Compound  Case  Functional  Remark  Spin-up minus spin-down s-electron count in the atomic PAW sphere [electrons]  p-electron spin moment of the atom within its PAW sphere [electrons]
am-InGaZnO₄  O atom (neighbours Ga at 1.84 Å (which has 3 O), Zn at 1.97 Å (4 O), In at 2.15 Å (4 O); 2.6 Å from the defect) at an O vacancy holding one H (charge 0; as H on metal; the missing O was bonded to 1 Ga and 2 Zn; nearest metals Ga at 1.7 Å, Zn at 2.1 Å, In at 2.6 Å, Zn at 3.0 Å and Zn at 3.4 Å)  HSE06 on r2SCAN geometries  a learned potential made the glass; this form is never the stable one in HSE06  0.009  0.089